DFT results

DFT (PBEsol) gives Ge4SeTe3 (space group Pm) an a of 4.188 Å, a b-axis lattice constant of 4.109 Å, a cell length c of 11.72 Å, a theoretical density of 6.197 g cm⁻³, an average distance from each atom to its closest neighbor of 2.739 Å and an average distance between Te and its 6 nearest neighbours of 2.949 Å.
r²SCAN+D3(BJ) predicts that Ti substituting for Hf (10-fold site) in Hf3Te2 (space group I4/mmm) (6.67% Ti) has an a of 3.677 Å, a cell length c of 18.11 Å, an average distance from the dopant site to its 10 nearest neighbors of 3.055 Å and a relative change in volume per atom of -0.818 %.
DFT (r2SCAN) gives ZrV15C8S8 (space group P3m1) an a of 6.302 Å and a cell length c of 10.74 Å.
DFT (r2SCAN) predicts that Pt substituting for W in WO3 (space group Pm-3m) (25% Pt) has an a of 3.791 Å, an average distance from the dopant site to its 6 nearest neighbors of 1.911 Å and a relative change in volume per atom of -0.426 %.